Computed values

Calculations on HfZrNi2 (Pmc21, #26) with r2SCAN meta-GGA yield a net magnetic moment of 0.00 μB/atom.